formula, symmetry, case, method, remark, result, measured
RbBe2F5, C2, +6.75% shear strain between [001] and [010], r2SCAN, -, lowest optical phonon frequency at Γ (imaginary shown as negative) 48.44 cm^-1; ⟨ε_∞⟩ 1.841; mean long-wavelength refractive index 1.357, unstrained RbBe2F5 (phase not stated): refractive index 1.332 (mean index)
GaAl3P3Sb, Cm, at 4 GPa, PBEsol, -, lowest optical phonon frequency at Γ (imaginary shown as negative) 44.02 cm^-1, -
B2 MnPd, -, ε_biax = +1.2% in the (001) plane, r2SCAN, not the ground state, lowest optical phonon frequency at Γ (imaginary shown as negative) 201.3 cm^-1, -
defect chalcopyrite CdAl2Te4, I-4, -, r2SCAN, -, "lowest optical phonon frequency at Γ (imaginary shown as negative) 52.98 cm^-1; directionally averaged lattice thermal conductivity κ_L at 300 K 3.754 W m⁻¹ K⁻¹; phonon thermal conductivity perpendicular to the c-axis at 300 K 3.602 W m⁻¹ K⁻¹; κ_L,c(300 K) 4.058 W m⁻¹ K⁻¹; average lattice thermal conductivity of the isotopically pure crystal at 300 K 3.821 W m⁻¹ K⁻¹", -
Ba1 F1 Li1 S1, P4/nmm, -, PBEsol, -, lowest optical phonon frequency at Γ (imaginary shown as negative) 81.54 cm^-1; ⟨ε_∞⟩ 3.964; mean long-wavelength refractive index 1.991; optical birefringence (extraordinary minus ordinary) -0.080, -
BaLaZn2Ge2, P-3m1, -, HSE03, -, lowest optical phonon frequency at Γ (imaginary shown as negative) 69.23 cm^-1, -
Mo1 Ru6 Ti1, P4/mmm, -, PET-OMat-S (machine-learned potential), -, lowest optical phonon frequency at Γ (imaginary shown as negative) 112.6 cm^-1, -
2H-TaSe₂, -, "uniaxially strained by +1.6% along [11̄00], zero transverse strain", r²SCAN+D3(BJ), -, lowest optical phonon frequency at Γ (imaginary shown as negative) 16.71 cm^-1, -